Formula  Symmetry  Functional  Result
CCl6TeZn6  P4/mmm  PET-OMat-S (machine-learned potential)  frequency of the lowest Γ-point optical mode (negative values denote imaginary frequencies) -250.0 1/cm
Hf4N2O5  I4cm  HISS  Debye temperature from elastic wave velocities 520.2 K